formula	space group	case	functional	remark	result
Cu₄GeP₃Sr₂	P-4m2, #115	Sb_P defect (4-fold site), 1 in every 12 substituted	HSE06	-	density of states N(E) averaged over approximately EF ± 0.4 eV 0.239 states/eV per atom
CoNi3Cu2Al6	Amm2	neutral Cu-on-Ni antisite (site 1 of 3), 24-atom cell	PBEsol	-	density of states N(E) averaged over approximately EF ± 0.4 eV 0.367 states/eV per atom; spin polarization around the Fermi energy -0.88 %
Co2AlGe	Fm-3m	Ga substituting for Al, 1 in 8	PBEsol	-	density of states N(E) averaged over approximately EF ± 0.4 eV 0.507 states/eV per atom; spin polarization around the Fermi energy 14.62 %; net spin magnetisation per cell 9.493 μB; maximum spin magnetic moment on a single atom 0.633 μB
Co4Ni3Cu3	P3m1	-	MS-B86bl	-	density of states N(E) averaged over approximately EF ± 0.4 eV 0.801 states/eV per atom; spin polarization around the Fermi energy -59.85 %; maximum spin magnetic moment on a single atom 1.834 μB
Co₂Fe₄MnNi	I4/mmm, #139	Mn_Ni× defect, simulation box of 32 atoms	r2SCAN	-	density of states N(E) averaged over approximately EF ± 0.4 eV 0.619 states/eV per atom; spin polarization around the Fermi energy -42.86 %; net spin magnetisation per cell 77.38 μB; maximum spin magnetic moment on a single atom 3.067 μB
Co₃Cu₂	Cm, #8	Au_Cu defect (next to 10 Co and 2 Cu), 1 in every 12 substituted	r2SCAN	-	density of states N(E) averaged over approximately EF ± 0.4 eV 0.749 states/eV per atom; spin polarization around the Fermi energy -64.27 %; net spin magnetisation per cell 33.6 μB; maximum spin magnetic moment on a single atom 1.975 μB
CaIn₅Pd	P4/mmm, #123	-	PBEsol	-	density of states N(E) averaged over approximately EF ± 0.4 eV 0.352 states/eV per atom
InPt₆Sc	P4/mmm, #123	Cd_In defect, 1 in every 4 substituted	HSEsol	-	density of states N(E) averaged over approximately EF ± 0.4 eV 0.505 states/eV per atom
SeSiY₂	P4/mmm, #123	V_Y× defect (next to 4 Se and 2 Si), simulation box of 32 atoms	PBEsol	-	density of states N(E) averaged over approximately EF ± 0.4 eV 0.373 states/eV per atom
B20 nickel monosilicide	-	Be_Ni defect, 1 in every 16 substituted	OFR2	-	density of states N(E) averaged over approximately EF ± 0.4 eV 0.387 states/eV per atom
Au3Zn	P-6m2	Ga substituting for Zn, 1 in 9	r2SCAN+D4+SOC	doubtful	density of states N(E) averaged over approximately EF ± 0.4 eV 0.348 states/eV per atom
AlBa₂Ga	R3m, #160	-	HISS	-	density of states N(E) averaged over approximately EF ± 0.4 eV 0.589 states/eV per atom
rhombohedral antimony	R-3m, #166	Pt_Sb defect, 1 in every 32 substituted	r2SCAN	-	density of states N(E) averaged over approximately EF ± 0.4 eV 0.299 states/eV per atom
La₃Pd₅Si	C2/m, #12	Pt_Pd defect (12-fold site), 1 in every 20 substituted	PBEsol	-	density of states N(E) averaged over approximately EF ± 0.4 eV 0.526 states/eV per atom
Pt2Si	P31m	Re substituting for Pt (4-fold site), 1 in 18	r2SCAN	-	density of states N(E) averaged over approximately EF ± 0.4 eV 0.294 states/eV per atom
Al₉Mo₂Ni	P1, #1	-	r2SCAN+rVV10	-	density of states N(E) averaged over approximately EF ± 0.4 eV 0.437 states/eV per atom
GeIrMn₂Sc₃Sn₂	Pm, #6	-	r2SCAN	-	density of states N(E) averaged over approximately EF ± 0.4 eV 0.495 states/eV per atom; spin polarization around the Fermi energy -15.06 %; maximum spin magnetic moment on a single atom 3.824 μB; mixing enthalpy with respect to Amm2 Sc₃Mn₂IrGe₃ and Amm2 Sc₃Mn₂IrSn₃ 11.03 meV/atom
Co₆NbTi	Fm-3m, #225	vanadium substitutional on Ti, 1 in every 4 substituted	r2SCAN	-	density of states N(E) averaged over approximately EF ± 0.4 eV 0.929 states/eV per atom
tungsten diarsenide (WAs₂)	C2/m, #12	-	AM05	-	density of states N(E) averaged over approximately EF ± 0.4 eV 0.407 states/eV per atom
fcc zirconium	-	V_Zr× defect, simulation box of 27 atoms	PBEsol	-	density of states N(E) averaged over approximately EF ± 0.4 eV 1.388 states/eV per atom
Al₂FePd	P4/mmm, #123	Si_Al defect, 1 in every 16 substituted	r2SCAN	-	density of states N(E) averaged over approximately EF ± 0.4 eV 0.255 states/eV per atom
Ge₅TeY₈	I-4, #82	-	rev-vdW-DF2	-	density of states N(E) averaged over approximately EF ± 0.4 eV 0.683 states/eV per atom
C₂Ge₅Si₆Sn	P1, #1	-	GFN1-xTB (tight binding)	-	density of states N(E) averaged over approximately EF ± 0.4 eV 0.124 states/eV per atom
AgCuMn₄Pt₂	C222, #21	-	SOGGA11	not the ground state	density of states N(E) averaged over approximately EF ± 0.4 eV 0.650 states/eV per atom; spin polarization around the Fermi energy -29.18 %; maximum spin magnetic moment on a single atom 3.750 μB; mixing enthalpy with respect to I-4m2 Mn₂PtCu and I-4m2 Mn₂PtAg 8.092 meV/atom
Au₂GaTe₃	Cc, #9	Br_Te defect (site 3 of 3), 1 in every 18 substituted	optB88-vdW	-	density of states N(E) averaged over approximately EF ± 0.4 eV 0.371 states/eV per atom
Ti4In2CO	P-3m1	-	PBEsol	-	density of states N(E) averaged over approximately EF ± 0.4 eV 0.555 states/eV per atom
Ga₂NiPtSr	P4/nmm, #129	Ni_Ga× defect (4-fold site), simulation box of 30 atoms	MS1	-	density of states N(E) averaged over approximately EF ± 0.4 eV 0.540 states/eV per atom
C₃Nb₄TaV	P3m1, #156	-	BEEF-vdW	-	density of states N(E) averaged over approximately EF ± 0.4 eV 0.509 states/eV per atom
CaGa₂MgPd₂	P-3m1, #164	Cu_Pd defect, 1 in every 12 substituted	r2SCAN	-	density of states N(E) averaged over approximately EF ± 0.4 eV 0.399 states/eV per atom
Mg2Pd3Pb	C2/m	-	r2SCAN+rVV10+SOC	-	density of states N(E) averaged over approximately EF ± 0.4 eV 0.359 states/eV per atom
Cu5AsSe6	C2/m	neutral Se vacancy (site 2 of 2), 36-atom cell	r2SCAN	-	density of states N(E) averaged over approximately EF ± 0.4 eV 0.446 states/eV per atom
AuHfIn	P-6m2, #187	-	r2SCAN+rVV10	doubtful	density of states N(E) averaged over approximately EF ± 0.4 eV 0.433 states/eV per atom